| Compound | Space group | System | Method | Remark | Result |
|---|---|---|---|---|---|
| IrGe4 | P3121 | Mg(Ir), 1/6 substitution | HISS | - | D(E) averaged from about 0.4 eV below to about 0.4 eV above E_F 0.220 states/eV per atom |
| WTe2 | P-6m2 | two-dimensional crystal, 2 monolayers | vdW-DF-cx | - | cleavage energy E_cl 0.43 J m-2 |
| ZrPtSe4 | C2/m | I substituting for Se (next to 3 Pt), 1 in 24 | optB88-vdW | doubtful: it includes the strain energy of another functional's geometry | ΔE_sub 0.48 eV |
| VPtSe4 | C2/m | two-dimensional crystal, layer number N = 1 | HSE06+D3(BJ) | doubtful: this k-mesh is coarse for a metal | CBM depth below vacuum 4.56 eV |
| LaCu2Zn4 | I4/mmm | - | GGA-PBEsol | - | lowest zone-centre optic mode frequency (negative when imaginary) 83.46 cm⁻¹ |
| Ba5Pd2Bi | Fmmm | neutral V(Ba) (14-fold site), 32-atom host supercell | vdW-DF3-opt2 | doubtful: the average over energy may be far from the value at the Fermi level itself, and can even change the other way | D(E) averaged from about 0.4 eV below to about 0.4 eV above E_F 0.816 states/eV per atom |
| Sr2RhPtN | P4/mmm | O substituting for N, 1 in 6 | GGA-PBEsol | - | ΔE_sub -2.45 eV |
| Sc4Cu4Al4InSn3 | Immm | - | HSE | - | ΔE_f -0.38 eV/atom |
| rock-salt ZrN | Fm-3m | - | HSE | - | D(E) averaged from about 0.2 eV below to about 0.2 eV above E_F 0.286 states/eV per atom; ⟨v_F⟩ 11.74 10⁵ m/s |
| LaCu2BiO2Se2 | P4mm | Sb(Se) (site 2 of 2), 1/8 substitution | r²SCAN | doubtful | total spin magnetic moment of the cell 0.333 Bohr magnetons; largest on-site spin moment 0.041 Bohr magnetons |
| ZrTiTa2Si8 | C2 | Nb(Ta), 1/6 substitution | GGA-PBEsol | - | D(E) averaged from about 0.4 eV below to about 0.4 eV above E_F 0.419 states/eV per atom |
| Ga8As7Sb | P3m1 | neutral As(i), 48-atom cell, chemical potentials of the pure elements | SOGGA | doubtful: it includes the strain energy of another functional's geometry | formation energy 2.37 eV |
| Sr2Rh2GeSi | P4mm | Eu(Sr) (next to 4 Rh and 4 Si), 1/8 substitution | GGA-PBEsol | - | ΔE_sub -0.17 eV |
| Cd4ZnSe5 | R3m | (11-20) surface plane, 6.3-Å-thick slab | PET-OMat-S (machine-learned potential) | - | E_surf 0.28 J m-2 |
| Al6PAs3Sb2 | P3m1 | neutral V(Al) (site 6 of 6), 48-atom cell, chemical potentials of the pure elements | SOGGA | doubtful | formation energy 1.55 eV |
| Mn2Ni5Ge | Pbam | - | GGA-PBEsol | - | D(E) averaged from about 0.4 eV below to about 0.4 eV above E_F 0.604 states/eV per atom; near-E_F spin polarization -15.65 %; largest on-site spin moment 3.318 Bohr magnetons |
| Mg3RhCu2 | P4/mmm | - | r2SCAN+SOC | - | cell volume per atom 15.0 Å3/atom |
| Ag9Ga2Sn | P4/mmm | neutral V(Ga), 24-atom cell, chemical potentials of the pure elements | DFT-LDA | doubtful: it includes the strain energy of another functional's geometry | formation energy 1.24 eV |
| BaAuGe | P-6m2 | (11-20) surface, 4.4 Å film | GGA-PBEsol | - | D(E) averaged from about 0.2 eV below to about 0.2 eV above E_F 1.126 states/eV per atom |
| YCu3Al2 | Cmcm | Lu(Y), 1/4 substitution | GGA-PBEsol | - | D(E) averaged from about 0.4 eV below to about 0.4 eV above E_F 0.432 states/eV per atom |
| Sc2GeN | P63/mmc | (10-10) surface, 13.9 Å film | GGA-PBEsol | doubtful: the cell's symmetry or starting geometry may have kept it from a lower structure | work function φ 3.56 eV |
| La2ScRh4Si3 | C222 | Ag(Rh) (site 2 of 3), 1/12 substitution | r2SCAN+SOC | - | D(E) averaged from about 0.4 eV below to about 0.4 eV above E_F 0.592 states/eV per atom |
| FePtPd2Ni4 | Pmmm | - | r²SCAN | - | D(E) averaged from about 0.4 eV below to about 0.4 eV above E_F 0.905 states/eV per atom; near-E_F spin polarization -64.65 %; largest on-site spin moment 3.321 Bohr magnetons |
| MnIr2Al3 | P4/mmm | (101) surface, 11.2 Å film | mBEEF | - | work function φ 4.52 eV |